A lanthanum–strontium defect pair (La_Zr–Sr_Hf) in ordered Hf0.5Zr0.5O2 (#7) (polar orthorhombic phase, Hf and Zr in alternate (001) planes, charge 0, spin 1/2, about C1 symmetry, nucleus: Sr with 8 O at 2.31 to 3.11 Å, part of the defect, 5.73 Å from the atom with the most spin) was studied in PBEsol on HSE06 geometries (remark: the defect's images may have set the spin's place), where its electric quadrupole coupling constant of strontium-87 equals -46.7 MHz and its Voronoi spin population of the atom equals 0.000 electrons.